Computed values

ordered Mo0.25W0.75 (Cmcm) (lattice parameters set to MoCr3 values) was studied in GGA-PBEsol, where its mean distance to the nearest neighbour equals 2.510 Å and its mean distance from the W site to its 14 nearest neighbours equals 2.683 Å.
Within PET-OMat-S (machine-learned potential), Hg3Mg3Se5Te (P3m1) (remark: without LO-TO splitting) is found to have a highest zone-center phonon frequency of 282 cm⁻¹.
Ac2SeTeCl2 (P-3m1) was studied in SevenNet-l3i5 (machine-learned potential), where its formation energy equals -1.99 eV per atom.
Within GGA-PBEsol, CuSr2Sb (Fm-3m) (lattice parameters set to Sr2AuSb values) is found to have a bulk modulus of 35 GPa.
Within r²SCAN, Mn2CuGe (P4/mmm) (spins up-up-down-down) (remark: doubtful) is found to have an energy relative to the parallel start of -14.71 meV per Mn atom.
ZnFe6Ge (P4/mmm) was studied in r²SCAN, where its formation energy equals -0.04 eV per atom.
Within r²SCAN, Zr8Co2N (C2/m) (-2.4% uniaxial strain along [010]) (remark: doubtful: the average over energy may be far from the value at the Fermi level itself, and can even change the other way) is found to have a density of states within about 0.4 eV of the Fermi level of 0.886 states/eV per atom.
Within HSE, BaLi4Sb2 (R-3m) (+6.75% shear strain between [0001] and [11-20]) is found to have an onset of strong absorption (10 per μm) of 2.028 eV, a reflectance at 589 nm of 36.20 %, a refractive index at 589 nm of 3.889, an extinction coefficient at 589 nm of 0.692, a refractive index at 193 nm of 1.003 and an extinction coefficient at 193 nm of 1.975.